Computed values

the aqueous equilibrium CH6N⁺ ⇌ CH5N + H⁺, ligand, in any protonation state: methylamine by r²SCAN-D4/SMD//B3LYP-D4 with 12 explicit outer waters (remark: the method's mean absolute error on like measurements is 2.0 log units) => acid dissociation constant (pKa) at 25 °C 8.4
rutile TiO2 with 2 Al for Ti and 1 O vacancy in 8 formula units, lowest arrangement found, (110) film strained 50% of the way to the lattice of SnO2, space group Cm, the ideal rutile cell's axes a ≤ b by DFT-LDA (remark: the same calculation in PBEsol on the r2SCAN+rVV10 structure missed its lab check) => optical relative permittivity parallel to a 5.78, ion-clamped dielectric constant along b 5.78, high-frequency relative permittivity parallel to the c axis 6.14